Calculated properties

Task: estimate the r²SCAN result for rhombohedral Ca₂Ta₈C₉ in No. 166.
Answer: calculated bandgap 0.0 eV

Q: What does r²SCAN give for the (0001) face of niobium germanium carbide MAX phase?
A: The E_surf is 2.5 J/m2.

Q: What does r²SCAN give for monoclinic V₂MoC₃ in No. 12?
A: The theoretical density is 6.88 g/cc, the energy above the lowest-energy combination of other phases is 145 meV/atom, the energy of cohesion is 6.61 eV per atom and the total density of states (TDOS) at EF is 0.56 per eV per atom.

Task: estimate the r²SCAN result for tetragonal Rb₂V₃O₈ in No. 100.
Answer: theoretical density 3.39 g/cc, energy above the lowest-energy combination of other phases -21 meV/atom and energy of cohesion 5.53 eV per atom

Task: estimate the r²SCAN result for monoclinic SrCa₂Al₂N₄ in No. 9.
Answer: volume 14 Å³ per atom

Task: estimate the r²SCAN result for orthorhombic Fe₅Al₃ in No. 65.
Answer: magnetization M 1.5 μB per atom

Task: estimate the HSE result for trigonal In₂Al₂TeS₅ in No. 144.
Answer: calculated min. direct gap 2.78 eV, calculated Eg (with SOC) 2.65 eV, theoretical density 3.69 g/cc and energy above the lowest-energy combination of other phases 44 meV/atom

Task: estimate the HSE result for triclinic HoPSe₄ in No. 2 (remark: 4f levels left out).
Answer: calculated bandgap 2.0 eV

Q: What does r2SCAN+U give for LiCuO2 in C2/m?
A: The G is 49 GPa and the Young's modulus of elasticity is 126 GPa.

Task: estimate the r²SCAN result for tetragonal CaSc₂O in No. 129.
Answer: volume 20 Å³ per atom

Task: estimate the r²SCAN result for the (010) face of orthorhombic lithium indium ditelluride in No. 33 (another cut).
Answer: E_surf 0.3 J/m2

Task: estimate the r²SCAN result for orthorhombic AuReO₄ in No. 63.
Answer: magnetization M 0.0 μB per atom

Q: What does r²SCAN give for orthorhombic NaSr₅GeSe₅ in No. 38?
A: The G is 22 GPa and the Young's modulus of elasticity is 55 GPa.

Task: estimate the r²SCAN result for monoclinic LiCu₄Cd₁₀Ga₅S₂₀ in No. 3.
Answer: theoretical density 4.49 g/cc, energy above the lowest-energy combination of other phases 24 meV/atom and energy of cohesion 3.30 eV per atom

Q: What does r2SCAN+rVV10 give for tetragonal cadmium(II) iodide in No. 137?
A: The heat of formation is -0.7 eV per atom.
Experiment gives CdI2 (hexagonal) a formation enthalpy of -203.3 kJ/mol (298 K).

Task: estimate the HSE result for RaBa(O2)2 in Pnma.
Answer: calculated bandgap 4.6 eV

Task: estimate the r²SCAN result for SrSm3Si4 in Cmcm.
Answer: heat of formation -0.8 eV per atom

Task: estimate the r2SCAN+rVV10 result for orthorhombic Sr₃SbAs in No. 62.
Answer: magnetization M 0.0 μB per atom

Q: What does r2SCAN+U give for Mg8AlV15O32 in R-3m?
A: The magnetization M is 0.0 μB per atom.

Task: estimate the r2SCAN+U result for tetragonal Ti₂RuO₆ in No. 136.
Answer: G 105 GPa and Young's modulus of elasticity 275 GPa

Q: What does GGA-PBEsol give for Hf2SnN MAX phase in P63/mmc?
A: The G is 86 GPa and the Young's modulus of elasticity is 219 GPa.

Q: What does HSE give for tetragonal BeAl₂SnAs₄ in No. 121?
A: The calculated min. direct gap is 1.82 eV.

Q: What does r²SCAN give for triclinic Pt₈Ge₅As₃Se₈ in No. 1?
A: The energy above the lowest-energy combination of other phases is 52 meV/atom, the energy of cohesion is 4.42 eV per atom and the total density of states (TDOS) at EF is 0.36 per eV per atom.

Q: What does learned potential, on a structure that it relaxed and DFT didn't give for the (112̄0) face of rhombohedral TiNi₄Al₃ in No. 166 (slab: large)?
A: The MLIP adsorption energy of N (MLIP-relaxed structure, no DFT relaxation) is -0.91 eV.